Simulation summary

HfO8SiSn2 (Cmmm), nitrogen substituting for oxygen (NO) (next to 1 Si), 1 in 16
functional: DFT (PBE)
total spin magnetic moment of the cell: 1 Bohr magnetons
maximum site-projected spin moment: 0.845 Bohr magnetons

NbMoN2 (P-6m2), (11-20) surface, 8.8 Å film
functional: DFT (PBEsol)
mean NN distance: 2.086 angstrom
film thickness t from the outermost nuclear positions: 7.299 angstrom
shortest interatomic distance d_min: 2.017 angstrom

ZrHfSiO6 (P2)
functional: DFT (PBE)
volume per atom: 21.0 Å³/atom

Hf3N4Sc (Pm-3m)
functional: DFT (PBEsol)
heat of formation: -1.98 eV per atom

ordered In0.6Ga0.4P0.6As0.4 (Cm), neutral arsenic vacancy (VAs) (next to 3 Ga and 1 In), 30-atom cell, from the pure elements
functional: DFT (PBEsol)
energy of formation: 3.02 eV

FePd3 (Pmmm)
functional: MEAM (force field)
remark: without LO-TO splitting
highest-frequency Γ mode without LO–TO splitting: 196 1/cm

ordered In0.4Ga0.4Al0.2As (R3m), (11-20) facet, 6.3 Å film
functional: DFT (PBE)
theoretical E_gap: 0.44 eV

LaOSbZn, thin (100)-oriented layer, about 8 Å thick (on the ordered crystal's own axes)
functional: hybrid DFT (HSE06)
E_vac − E_CBM: 2.08 eV

BiITe (P3m1), two-dimensional (2D) nanosheet, 2 layers
functional: PBE+D3(BJ)
cleavage energy: 0.32 J m⁻²

CuGe2Ir (Pnnm), (010) facet, 6.6 Å film
functional: PW91
WF: 4.34 eV

GaInSe3 (R3m), two-dimensional (2D) nanosheet, 1 layer
functional: PBE+D3(BJ)
remark: doubtful
E_vac − E_CBM: 5.67 eV

zinc-blende BiIn, (110) facet, 14.2 Å film
functional: rVV10
remark: doubtful
density of states within about 0.2 eV of the Fermi energy: 0.051 states/eV per atom